DFT results

Crystal; Space group; System; Theory; Remark; Result
amorphous Ga-Zn oxide (Ga:Zn = 1:2); -; "O atom (neighbours Ga at 1.82 Å (which has 4 O), Zn at 1.93 Å (4 O), Zn at 1.95 Å (4 O); 3.23 Å from the defect) at an O vacancy holding one H (charge -1; as H on metal; the missing O was bonded to 1 Ga and 2 Zn; nearest metals Zn at 1.4 Å, Ga at 1.6 Å, Zn at 2.3 Å, Zn at 3.2 Å and Zn at 3.3 Å)"; r2SCAN; "not checked against measurements; a learned potential made the glass; metals trap two of the electrons, and in HSE06 such forms are almost never as stable as charge +1; without the cell's charged background, about 0.2 eV higher per unit of positive charge; with the core hole its sign may differ"; "initial-state contribution to the O 1s binding energy shift from the average over O atoms in the defect-free film -0.21 eV; ΔE_B(O 1s, initial state) with respect to the same site in the defect-free cell 0.27 eV"
diamond cubic Si; Fd-3m; selenium–indium complex (Se_Si–In_Si), charge 0, spin 1/2, about C3v symmetry, nucleus: In with 3 Si at 2.51 Å and 1 Se at 2.74 Å, part of the defect, 4.12 Å from the atom with the most spin; PBEsol on HSE06 geometries; probably depends on the cell's size; spin density integrated over the atom's Voronoi cell 0.019 electrons
hexagonal La2O3; P-3m1; Si on La's site next to interstitial O, charge -1, at a 4-fold site of O, C1 but nearly Cs symmetry, local vibrational mode: the 5th highest of 5, mostly of atoms other than the defect's O and Si; r2SCAN; "its lab check passed, but had no case like this; the structure may be metastable in r2SCAN; may lie within the host's longitudinal optical band"; "harmonic vibrational frequency 581 cm^-1; localized-mode frequency in the harmonic approximation with an O at 2.56 Å from the defect's O labeled as ¹⁸O rather than ¹⁶O 565 cm^-1"
cubic Al2Pt; Fm-3m; unsupported 0.83-nm-thick nanosheet with (110) faces, made, 4-atomic-layer-thick film; r2SCAN; -; "geometry-optimised interlayer separation (layers 1 and 2 from the top) 1.987 Å; geometry-optimised interlayer separation (layers 2 and 3 from the top) 2.069 Å; geometry-optimised interlayer separation (layers 3 and 4 from the top) 1.987 Å"
Co(0001) (clean surface); -; "surface Co atom (bonded to 9 Co, and to O of the adsorbate; 0.1 Å above the adsorbate-free surface's top heavy atom) beside the adsorbed product of the step OMe* → H2C=O* + H* (earlier: OMe is adsorbed alone), areal coverage of 1.19 per square nanometer"; PBEsol ΔSCF on r2SCAN+rVV10 geometries; "the product may have lower forms; about the mean of a spin-split line"; ΔBE(Co 2p3/2) vs. the substrate peak -0.12 eV
c-In2O3; -; oxygen–tungsten complex (O_i–W_In), charge +1, C1 symmetry, local vibrational mode: the 2nd highest of 5; r2SCAN; -; "normalised kinetic energy distribution (KED) weight in the mode for a neighbouring O atom 2.39 Å away from the defect's O 0.44; fraction of the mode's kinetic energy localized on the defect's O atom 0.22; normalised kinetic energy distribution (KED) weight in the mode for a neighbouring O atom 2.31 Å away from the defect's O 0.08; normalised kinetic energy distribution (KED) weight in the mode for a neighbouring O atom 2.51 Å away from the defect's O 0.08; normalised kinetic energy distribution (KED) weight in the mode for a neighbouring O atom 2.59 Å away from the defect's O 0.04; angular deviation from ⟨110⟩ of the motion of the oxygen atom in the defect 16 °"
entrance-channel complex of the gas-phase WH2(O)Cl2 + BH3 → WH3(O)Cl + BH2Cl exchange reaction; -; S = 0; ωB97X-D3(BJ); -; "Mayer bond index of the additional H–B bond joining the two reactants 0.54; Hirshfeld charge of the first reactant fragment 0.02 e"
amorphous In-Ga-Zn oxide (In:Ga:Zn = 1:3:6); -; "O atom (neighbours Ga at 1.84 Å (which has 4 O), Zn at 1.84 Å (3 O), Ga at 1.87 Å (4 O); 3.2 Å from the defect) at an O vacancy (charge +2; the missing O was bonded to 2 Ga and 1 Zn; nearest metals Ga at 1.8 Å, Zn at 1.9 Å, Ga at 2.7 Å, In at 3.1 Å and Zn at 3.1 Å)"; HSE06 on r2SCAN geometries; "such values missed their lab check; a learned potential made the glass"; "oxygen-17 quadrupolar coupling C_Q 5.81 MHz; asymmetry η_Q of the quadrupole coupling tensor 0.57"